Calculated properties

[HSE06 hybrid DFT] Nb9Mo7 (Pm-3m), Cr substituting for Mo (site 2 of 3), 1 in 14: density of states N(E) averaged over approximately EF ± 0.4 eV = 0.643 states/eV per atom
[r2SCAN meta-GGA] ZrPd₆Au₂ (#12), neutral Pd vacancy (V(Pd)) (next to 4 Au, 5 Pd and 3 Zr), 36 atoms/cell: average outward displacement of the defect's nearest neighbors = -0.037 Å, maximum change in position of a host atom = 0.083 Å
[HSE12] CsC₂N₅ (#15), (001)-oriented surface, film 9.0 angstroms in thickness: valence band maximum below the vacuum level = 7.5 eV
[DFT (PBEsol)] hcp Ni (P63/mmc), Pd substituting for Ni, 1 in 36: density of states N(E) averaged over approximately EF ± 0.4 eV = 1.619 states/eV per atom, spin polarization near EF = -71.61 %, total spin magnetic moment of the cell = 23.32 μ_B, maximum site-projected spin moment = 0.688 μ_B